When the coincidence interface of Mo(110) with bcc Ta(110) (commensurate 9:8 supercell, rotated 19.5°, with Ta strained 1.1%/1.1%) is calculated with r2SCAN (remark: an idealized interface; a lower structure may exist; an atom of the conductor has entered the other material), the nearest-neighbor Mo-Ta distance across the interface is 2.66 angstrom. We ran PBE0-D3(BJ)//ωB97X-D3(BJ) on the gas-phase dissociative ionization e⁻ + MoCp(OH) → MoCp⁺ + OH + 2 e⁻ (remark: not checked against measurements) and found that its thermochemical reaction threshold ΔE(0 K) is 11.02 eV. We ran ωB97M-V//ωB97X-D3(BJ) on the gas-phase dissociative ionization e⁻ + Si(nBu)Cl3 → SiCl3 + nBu⁺ (rearranged) + 2 e⁻ (remark: not checked against measurements) and found that its thermochemical reaction threshold ΔE(0 K) is 10.92 eV. We ran r2SCAN+rVV10//rev-vdW-DF2 on the breakdown of the cyclopentadienyl complex Al(N(CH3)2)2(Cp) into Al(N(CH3)2)(Cp) and N(CH3)2 (all adsorbed) on the aluminum/iridium-terminated (110) face of IrAl (remark: the same calculation in rev-vdW-DF2 missed its lab check) and found that its forward activation barrier from the adsorbed reactant is 1.17 eV and its saddle-point energy with respect to the gaseous reactant is -3.04 eV. We ran ωB97M-V//ωB97X-D3(BJ) on dissociative electron capture by gaseous PtCl2(CO)2 to form the PtCl2(CO)⁻ anion and neutral CO (remark: not checked against measurements) and found that its thermochemical reaction threshold ΔE(0 K) is -1.45 eV. We ran rev-vdW-DF2 on a bilayer of H-WSTe (S-W-Te from the bottom) on WSe2 in AbA AcA stacking (stacking listed bottom to top, anions in uppercase, layers strained to a common in-plane lattice constant) (remark: not checked against measurements) and found that its electrostatic potential difference (vacuum above minus vacuum below) is 1357.9 mV. We ran r2SCAN on r2SCAN+rVV10 geometries on a Si atom (in H7NSi3; bonded to 3 H and N) of reacted trisilylamine (split into H7NSi3 (on Al and Ni) and 2 × H (on Ni)) on clean (110)-oriented NiAl surface (areal coverage of 1.08 per square nanometer) (remark: other products may be lower) and found that its ground-state q_Bader(Si) is 2.71 e, its Bader charge of Si with the core hole (hole charge included) is 1.94 e and its number of electrons gained by the adsorbate on core-hole formation from Bader analysis, which overestimates the charge transfer is 0.73. We ran r2SCAN+rVV10//rev-vdW-DF2 on CH3Cl* dissociation to CH3* + Cl* at the (0001) surface of cobalt (remark: the same calculation in rev-vdW-DF2 missed its lab check) and found that its forward activation barrier from the adsorbed reactant is 0.31 eV and its saddle-point energy with respect to the gaseous reactant is -0.25 eV. When the etch step (*O)SiF3 + FNO(g) → *ONO + SiF4(g) (FNO breaking the last Si-O back bond; once the site has reacted with 1 HF) on a-SiO2 with F at an areal density of 4.1 × 10¹⁴ cm⁻² (Si center with bond distances of 1.56, 1.57 and 1.57 Å to F and 1.61 Å to O before reaction, 1.61 Å bond cleaved, 1.45 nm² simulation cell) is calculated with HSE06-D3(BJ)//r2SCAN+rVV10 with a CCSD(T) cluster correction (remark: r2SCAN+rVV10 missed its lab check on barriers; a lower path may exist; one patch of a glass that a learned potential made; one site of one small amorphous model; the surface is metastable, as it has a lower form), the intrinsic activation barrier (referenced to the adsorbed reactants) is 0.48 eV, the transition-state energy relative to the separated reactants is 0.31 eV and the transition-state energy relative to the adsorbed products is 0.63 eV. We ran HSE06 on N replacing O (N_O) in bromellite (BeO) and found that its d_min(N–Be), q = +1 is 1.70 angstrom, its N displacement from the ideal lattice site, charge state +1 is 0.19 angstrom, its d_min(N–Be), q = 0 is 1.65 angstrom, its N displacement from the ideal lattice site, charge state 0 is 0.13 angstrom, its d_min(N–Be), q = -1 is 1.59 angstrom and its N displacement from the ideal lattice site, charge state -1 is 0.01 angstrom. When vapor-phase Ru(O2CH)3 splitting into neutral Ru(O2CH)2 and O2CH fragments is calculated with r2SCAN-D4//ωB97X-D3(BJ) (remark: not checked against measurements), the bond dissociation energy at 0 K is 3.31 eV. We ran r2SCAN+rVV10 on the reaction Si-C + H2 → Si-H + H-C of one molecule with one Si-C bond in Si32C16O48H32 supercell representing OSG (SiCOH) with one CH2 bridge per three oxygen bridges (pre-reaction complex at one 1.86 Å Si–C bond chosen for a low-energy transition state, attacked Si bonded to 1 O and 3 C, leaving C bonded to 2 H and 2 Si at 99°, 107° and 132° to that bond) (remark: the glass is a bond-switching model) and found that its leaving-group distance d(Si–C_lg) at the attacked Si is 1.86 angstrom, its d(Si–H) between the attacked atom and the attacking atom from the molecule is 3.52 angstrom, its d(H_attacking–H_transferred) is 0.74 angstrom and its C···H distance (leaving atom to transferred atom) is 2.94 angstrom. When the gas-phase reaction CdBr2 → CdBr + Br is calculated with CCSD(T)//PBE0-D3(BJ), the DH_298 (bond dissociation enthalpy) is 331.1 kJ/mol. We ran r2SCAN+rVV10 on rescaled rev-vdW-DF2 geometries on N at a subsurface interstitial site of Ru(0001) (nitrogen overlayer of 10.5 atoms/nm² (6 per cell), most loosely bound atom at its most stable interstitial site within a depth of 2.15 Å, others left adsorbed) (remark: the same calculation in rev-vdW-DF2 missed its lab check on pure metals; reference state: metastable, as a structure with two adatoms bonded lies lower) and found that its energy with respect to surface-adsorbed N is 0.46 eV. We ran ωB97M-V//ωB97X-D3(BJ) on the reaction PFBr(g) → PF(g) + Br(g) (remark: not checked against measurements) and found that its bond dissociation energy at 0 K is 2.86 eV. We ran rev-vdW-DF2 on an ordered monolayer of the carboxylic acid C12H24O2 (R-COOH → RCOO* + ½ H2, R = undecyl) on clean Mo(110) (molecules packed at 4.77 per nm², 1 to a cell) (remark: not checked against measurements) and found that its bare-surface work function Φ_0 is 4.83 eV. When magnesium-doped ZrO2 in the polar Pca2_1 phase, Mg on 3.12% of cation sites with compensating V_O on 1.56% of O sites ((001) film, biaxial strain ε = +2%, one Zr31MgO63 quasirandom cell, lowest-lying unconstrained +P to −P path found, 32 f.u.) is calculated with r2SCAN+rVV10 (remark: not checked against measurements; the path passes a structure below both polar states; its saddle is one of uniform reversal), the ferroelectric switching barrier is 17.5 meV per formula unit. We ran scalar-relativistic MP2 on the aluminum–iron neutral-atom pair in isolation (lowest electronic state found, unrestricted calculation) (remark: unlike r2SCAN's) and found that its twice the total spin projection (2S_z) at 1.4 Å is 1 and its twice the total spin projection (2S_z) at 1.5 Å is 5. When rock-salt AlN co-doped with 6.25 at.% Zn and 2.08 at.% Mo (cation basis) (fully relaxed, single Al44Zn3MoN48 SQS) is calculated with r2SCAN+rVV10, the crystal volume per cation-sublattice site is 16.76 Å3. We ran DD-r2SCAN on Al replacing Ga (Al_Ga) in monoclinic ZnGaInO4 (#10) (cations ordered, energetically most favourable configuration at each charge) (remark: not checked against measurements) and found that its lowest eigenvalue of the elastic dipole tensor in charge state 0 (positive for lattice expansion) is -4.2 eV, its P_2 (q = 0), elastic dipole tensor eigenvalue with P_1 ≤ P_2 ≤ P_3 (positive for expansion) is -3.8 eV and its elastic dipole tensor, max. principal value (q = 0, > 0 for expansion) is -3.5 eV. We ran RPBE on Sb substituting for Si at the coincidence interface of tetragonal WSi2(110) with Ta-terminated WC-type TaN(0001) (one solute atom per 0.71 nm², matched at 4:9 surface cells, rotated by 0.2°, TaN strained by 3.1% and 2.3%) (remark: the same calculation in r2SCAN missed its lab check; an idealized interface, with no sites tried inside the TaN; the conductor would break within itself first) and found that its ΔW_sep per solute atom (Rice-Wang), solute on the WSi2 fracture surface, negative for embrittlement is -2.43 eV. We ran optB88-vdW on HCOOH adsorbed on bare C54-TiSi2(001) (coverage 0.64 per nm², intact) (remark: not checked against measurements; the thin slab distorts; the surface is metastable, as it has a lower form) and found that its adsorption energy (negative if bound) is -2.08 eV. When a wurtzite AlN(0001) thin-film capacitor with its top and bottom Cu(001) electrodes shorted together (8 cation layers, fcc copper pseudomorphic to the film, single ferroelectric domain, abrupt junctions) is calculated with RPBE on r2SCAN+rVV10 geometries (remark: the same calculation in HSE06 missed its lab check; the electrode is strained by up to 6.4%), the electron barrier height for polarization directed away from the interface is 3.04 eV, the electron Schottky barrier height with polarization pointing toward the interface is 2.23 eV, the Schottky barrier for holes Φ_Bp (P away from the contact) is 1.27 eV and the hole SBH at the interface on the head side of the polarization vector is 2.08 eV. When the H-Ge pair (H_i–Ge_Si) in Si-I (total magnetic moment 1 μB for q = 0 and 0 μB for q = -1, metastable configuration at q = 0) is calculated with HISS (remark: one charge is never the lowest (negative U); this method missed its lab check), the (0/-) thermodynamic transition level above the valence band edge is 0.62 eV and the (0/-) thermodynamic transition level below the conduction band edge is 0.80 eV.